When hexagonal Ni2Ge (dinickel germanide) (P63/mmc, No. 194) is calculated with HSE12+SOC, the calculated band gap is 0.0 eV. When trigonal TlSbTeO6 (P312, No. 149) (-1% isotropic strain within the (0001) plane) is calculated with PBEsol, the static dielectric constant is 11. When tetragonal Rb2BaPtO4 (I-4m2, No. 119) (keeping the K2BaPtO4 lattice) is calculated with PBEsol (remark: without LO-TO splitting), the highest zone-center phonon frequency is 738 cm⁻¹. When orthorhombic LaYCo (Immm, No. 71) (+0.8% axial strain in the [100] direction) is calculated with r2SCAN, the longest distance from La to its first shell of neighbours is 2.617 Å and the mean transverse strain is -0.206 %. We ran HSE06 on orthorhombic Hf3MoZr2C2N4 (Amm2, No. 38) and found that its density of states within about 0.4 eV of the Fermi level is 0.186 states/eV per atom and its largest spin moment on one atom is 1.128 μB. We ran BLYP on tetragonal AgHg2GaS4 (I-42m, No. 121) (remark: doubtful: the gap is so narrow that the bands may be crossed or inverted) and found that its calculated smallest direct gap is 0.043 eV. When trigonal CaMg2Sb2 (P-3m1, No. 164) (+2% isotropic strain within the (0001) plane) is calculated with PET-OMat-S (machine-learned potential), the energy relative to the unstrained cell is 6.318 meV/atom and the mean in-plane stress, positive in tension is 1.693 GPa. When rhombohedral Ga4Al3PAs6 (R3m, No. 160) (+3% axial strain in the [0001] direction) is calculated with GFN1-xTB (tight binding), the volume is 23 Å³ per atom. We ran GFN1-xTB (tight binding) on monoclinic TaSi4C3Ge2 (Cm, No. 8) (remark: doubtful: it relaxed to a cell whose proportions differ from the given one's by over 8%) and found that its density of states within about 0.2 eV of the Fermi level is 0.503 states/eV per atom. We ran r²SCAN+D3(BJ)-ATM on SnS2 (Pna21) and found that its formation energy is -0.5 eV per atom. As measured, SnS2 (CdI2 type, P-3m1) has a formation enthalpy of -148 kJ/mol. We ran PET-MAD-S 1.6+D3(BJ) (machine-learned potential) on tetragonal KH4WNS4 (I-4, No. 82) and found that its formation energy is -0.7 eV per atom. We ran AM05 on tetragonal In2STe2 (I41md, No. 109) and found that its volume is 41 Å³ per atom.